Task: estimate the DD-r²SCAN result for a native oxygen interstitial (O_i) in monoclinic hafnium oxide [No. 14] (M_tot = 0 μ_B at q = +2, M_tot = 1 μ_B at q = +1) (remark: a lower electronic state was found; the host also self-traps holes; such values missed their lab check).
Answer: E_opt (vertical), hole photoionization to the valence band from charge +2 5.30 eV